Computed values

Crystal	Case	Functional	Remark	Result
unsupported (001) nanosheet comprising 6 cationic layers of t-Hf0.5Zr0.5O2 (P42/nmc)	indices based on a 3.6 × 3.6 × 5.2 Å unit cell, layered Hf/Zr ordering, bare surfaces	HSE06 on r2SCAN+rVV10 geometries	not checked against measurements; the k-mesh can miss a band edge	electron affinity from the bulk CBM, averaged over both surfaces 3.00 eV
vacuum-separated HfO2 (111) slab containing 6 cation layers and constructed from the monoclinic structure (space group P21/c)	bare surfaces	one-shot HSE06 on r2SCAN+rVV10 orbitals and geometries	not checked against measurements; the k-mesh can miss a band edge	electron affinity from the bulk CBM, averaged over both surfaces 2.37 eV
anatase TiO2 (101) (bulk I41/amd, free-standing slab, 4 cation layers)	2×1 slab model with a 39 Å² cross section, 2 H2O added to each of its two faces	r2SCAN+rVV10	not checked against measurements; sensitive to the arrangement of H; the k-mesh can miss a band edge	electron affinity from the bulk CBM, averaged over both surfaces 4.09 eV
unsupported 3-cation-layer (001) slab cleaved from ferroelectric o-ZrO2 (Pca21)	polar c axis, OH⁻ groups added to the positive face and H⁺ ions to the negative face, 1 of each per 27 Å² surface cell	HSE06 on r2SCAN+rVV10 geometries	not checked against measurements; sensitive to the arrangement of H; the k-mesh can miss a band edge	electron affinity from the bulk CBM at the positive polar surface 2.10 eV; Eea relative to the bulk conduction-band edge (negatively polarised face) 2.37 eV
2-cation-layer CeO2(100) slab (fluorite, Fm-3m) in vacuum	bare surfaces	HSE06 on r2SCAN+rVV10 geometries	not checked against measurements; it may have no barrier to the lower form; only metastable; the k-mesh can miss a band edge	bulk-based electron affinity of the surface with the higher vacuum level 3.77 eV; bulk-based EA of the surface with the lower E_vac 3.72 eV
(-201)-oriented freestanding β-Ga2O3 (C2/m) film 6 cation layers thick	2×1 slab with H2O adsorbed on both sides, 2 per 45 Å² on each, indexed to a 12.2 × 3.0 × 5.8 Å cell	r2SCAN+rVV10	not checked against measurements; sensitive to the arrangement of H; the k-mesh can miss a band edge	electron affinity from the bulk CBM, averaged over both surfaces 5.06 eV
isolated AlN(0001) slab of 4 cation planes built from the P6_3mc wurtzite phase	2×2 supercell, 3 OH⁻ adsorbed on the positive surface and as many H⁺ on the negative surface per 33 Å² cell	one-shot HSE06 on r2SCAN+rVV10 orbitals and geometries	not checked against measurements; sensitive to the arrangement of H; the k-mesh can miss a band edge	electron affinity from the bulk CBM at the positive polar surface 0.71 eV; Eea relative to the bulk conduction-band edge (negatively polarised face) -0.53 eV
isolated GeO2(001) slab of 8 cation planes built from the α-PbO2-like Pbcn phase	indices in the a, b, c = 4.3, 5.3, 4.8 Å setting, adsorbate-free	one-shot HSE06 on r2SCAN+rVV10 orbitals and geometries	not checked against measurements; the k-mesh can miss a band edge	electron affinity from the bulk CBM, averaged over both surfaces 5.01 eV
isolated ZnO(10-10) slab of 6 cation planes built from the P6_3mc wurtzite phase	pristine surfaces, ε_biaxial = -2%	r2SCAN+rVV10	not checked against measurements; the k-mesh can miss a band edge	electron affinity from the bulk CBM, averaged over both surfaces 5.08 eV